DFT results

Na3LiSr2Se4 (#8) / r2SCAN+rVV10 / volume 26 Å^3/atom
ZrTa2Rh9 (#164) / LDA / N(E) within ~0.4 eV of EF 0.715 states/eV per atom
MgYScNi2 (I-4m2) / r²SCAN / density ρ 4.839 g/cm³ / mean distance to the closest neighbouring atom 2.587 Å / unit-cell edge length a 4.100 Å / c 11.25 Å / ⟨d⟩ from the Ni site to its 5 NNs 2.574 Å
MgCu2Ga2S5 (#8) / r²SCAN / me* 0.21 m0
Cu2InAlS4 (#121), ε = -4.5% along [001], all other strain components zero / mBEEF / strain energy per atom 14.97 meV/atom / axial stress under uniaxial loading (tensile positive) -4.687 GPa
Fe3AlGe2 (#65) / r²SCAN / volume 15 Å^3/atom
MgK2ZnH2F4 (#139) / GGA-PBEsol / static dielectric constant κ 11
Ba2IrZnN (#123), +1% axial strain in the [110] direction / GGA-PBEsol / volume 24 Å^3/atom
AgCuGa2O4 (P-6m2) / r²SCAN (remark: doubtful) / hole conductivity effective mass (directional harmonic mean) 4.801 m0
CsSnFBr2 (#11) / r2SCAN+SOC / me* 0.55 m0
Ba2LaTaO6 (#12), biaxially strained by -2% in the (001) plane / GGA-PBEsol / strain energy per atom 6.986 meV/atom / mean in-plane stress (negative in compression) -3.582 GPa
TaCo2Al (#123) / MS2 (remark: doubtful: it includes the strain energy of another functional's geometry) / formation energy per atom -0.4 eV per atom